- InGaZnO$_{4}$ quenched into the amorphous state at 270 K ps⁻¹, Zn atom (bonded to 5 O at 1.99 to 2.21 Å), melt-quench model no. 2, without defects: r2SCAN meta-GGA (remark: such values missed their lab check; a learned potential made the glass) quadrupole coupling C_Q of ⁶⁷Zn -18.7 MHz, field-gradient asymmetry η 0.69